First-principles data

Q: What does GGA-PBEsol give for the point defect Vac(C)[0] (next to 6 W) in rhombohedral W2Ti2C3 (space group No. 160) (28-atom host supercell) (remark: doubtful: the average over energy may be far from the value at the Fermi level itself, and can even change the other way)?
A: The DOS within ~0.4 eV of EF is 0.392 states/eV per atom.

Task: estimate the DFT-LDA result for Ti8Si2C3N (space group Cm).
Answer: DOS within ~0.4 eV of EF 0.464 states/eV per atom and mixing enthalpy with respect to Cmcm Ti4SiN2 and Cmcm Ti4SiC2 -7.474 meV atom⁻¹

Task: estimate the HISS result for the point defect Ta(Nb) in tetragonal NbTiCN (space group No. 109) (1 of 8 replaced).
Answer: DOS within ~0.4 eV of EF 0.244 states/eV per atom

Task: estimate the TM result for the point defect Sc(Ti) (14-fold site) in trigonal Sn7Ti10 (space group No. 162) (1 of 20 replaced).
Answer: DOS within ~0.4 eV of EF 0.892 states/eV per atom

Q: What does r²SCAN give for Tl3CdBi (space group P21/m)?
A: The DOS within ~0.4 eV of EF is 0.433 states/eV per atom.

Task: estimate the HSE03 result for the point defect In(Sn) (6-fold site) in rhombohedral Sn2Ca (space group No. 166) (doped with 25% indium).
Answer: DOS within ~0.4 eV of EF 0.327 states/eV per atom

Task: estimate the HSE result for a neutral Pd vacancy in Sc2PdAg (space group Fm-3m) (32-atom cell).
Answer: DOS within ~0.4 eV of EF 0.582 states/eV per atom

Q: What does GGA-PBEsol give for tetragonal Ga2AgRh2 (space group No. 127)?
A: The DOS within ~0.4 eV of EF is 0.392 states/eV per atom.